Calculated properties

| compound | space group | method | nearest-neighbour B–B distance [Å] | minimum Nb–B interatomic distance [Å] | minimum Zr–B interatomic distance [Å] |
|---|---|---|---|---|---|
| B6NbZr2 | P6/mmm | r2SCAN | 1.80 | 2.50 | 2.52 |